Calculated properties

clean (1̄11)-oriented slab of monoclinic HfO₂, reaction Hf* + 2 BBr3(g) → [2 B in Hf's place, with 2 Br adsorbed]* + HfBr4(g) at a top Hf atom (originally bonded to 6 O), in-plane supercell area: 1.31 nm2 by RPBE//r2SCAN+rVV10 (remark: not checked against measurements) -> energy of reaction for the conversion -3.78 eV
antipolar orthorhombic (Pbca) ZrO2 with Lu on 12.5% of the cation sites and compensating vacancies on 3.12% of the O sites, stress-free, one quasi-random Zr28Lu4O62 cell by LDA (remark: not checked against measurements) -> energy above the polar orthorhombic phase (Pca2_1) -10.0 meV per formula unit